Simulation summary

We ran MACE-MPA-0 (machine-learned potential) on MgSiB4 (Pmmm) and found that its average volume per atom is 8.9 Å³/atom.
When H11 N1 O2 Si4 Te1 (Pmn2_1) is calculated with PBE0-1/3+SOC, the calculated lowest direct bandgap is 5.505 eV.
When Cs1 Na1 S2 Zn1 (C2/c) (+1.5% uniaxial strain along [100]) is calculated with vdW-DF2, the calculated lowest direct bandgap is 2.471 eV.
When Al1 Co7 Fe1 Ta3 (P3m1) is calculated with PBEsol, the average volume per atom is 12.0 Å³/atom.
We ran HSE06 on PbGe7SeTe7 (Cm) (-4.5% uniaxial strain along [100]) and found that its calculated lowest direct bandgap is 1.085 eV.
We ran r2SCAN50 on InGaAl8As4P6 (Pm) and found that its calculated Eg is 4.23 eV.
We ran r2SCAN on MnCu14Ge (P4/mmm) and found that its formation energy from the elements is 0.01 eV per atom.
We ran SevenNet-0 (machine-learned potential) on B2CS (I-42d) and found that its formation energy from the elements is -0.08 eV per atom.
We ran HSE06@PBE on Ge1 Hf1 O8 Si2 (P3) (+0.8% biaxial strain in the (0001) plane) and found that its calculated Eg is 6.41 eV.
When Au1 In2 Ni5 (I4/mmm) is calculated with SevenNet-l3i5 (machine-learned potential), the Hill shear modulus is 46.13 GPa, the modulus of elasticity (Hill average) is 124.4 GPa, the elastic modulus C11 is 208.7 GPa, the elastic modulus C12 is 92.63 GPa, the elastic modulus C13 is 116.9 GPa and the elastic modulus C33 is 161.6 GPa.
We ran HSE06 on Ba1 Ca2 F1 Ga1 O4 (I4/mcm) (-3% biaxial strain in the (001) plane, other dimensions held) and found that its calculated lowest direct bandgap is 6.417 eV, its strain energy per atom is 21.04 meV atom⁻¹ and its direction-averaged in-plane stress σip (positive for tension) is -8.054 GPa.
We ran BEEF-vdW on Fe5 Pb1 (P-3m1) and found that its formation energy from the elements is 0.25 eV per atom.
When Bi1 O4 Sc1 (Cmmm) is calculated with HSE06, the calculated Eg is 1.93 eV.
We ran rVV10 on C5H10N2NiO8 (P-1) and found that its net magnetization is 0.08 μ_B/atom.
When Bi2 Na1 O12 Rb1 Ti4 (Amm2) is calculated with SevenNet-0 (machine-learned potential), the formation energy from the elements is -2.47 eV per atom.
We ran TM on ZrNi2Si2 (I4/mmm) and found that its average DOS within approximately ±0.2 eV of the Fermi level is 0.591 states/eV per atom.